| Crystal | Symmetry | Case | Functional | Calculated band gap [eV] | measured |
|---|---|---|---|---|---|
| ZnNi2O4 | I41/a | - | GGA-PBEsol | 0.00 | - |
| CdMnS2 | Pmn21 | - | GGA-PBEsol | 0.31 | Mn0.5Cd0.5S (alloy): optical gap = 2.24 eV (powder, direct-gap plot, (αhν)^2, diffuse reflectance Tauc plot) |
| hafnium zirconate | P-4m2 | - | B3LYP | 6.20 | - |
| magnesium telluride | - | (10-10) slab, about 12 Å thick, with sulfur in place of the outermost tellurium | HSE06@PBE | 3.10 | - |